Within r2SCAN with semicore states, an amorphous oxide with a metal composition of In:Ga:Zn = 2:1:1 (no defects introduced) (remark: such values missed their lab check; a learned potential made the glass) is found to have a mean size of the quadrupole coupling C_Q of ¹⁷O (mean over 8 quenched samples) of 3.50 MHz, a mean size of the quadrupole coupling C_Q of ¹⁷O (lowest of 8 quenched samples) of 3.18 MHz, a mean size of the quadrupole coupling C_Q of ¹⁷O (highest of 8 quenched samples) of 3.79 MHz, a scatter (1σ) of the mean size of the quadrupole coupling C_Q of ¹⁷O (over 8 quenched samples) of 0.21 MHz, a mean size of the quadrupole coupling C_Q of ⁶⁷Zn (mean over 8 quenched samples) of 23.3 MHz and a mean size of the quadrupole coupling C_Q of ⁶⁷Zn (lowest of 8 quenched samples) of 20.6 MHz.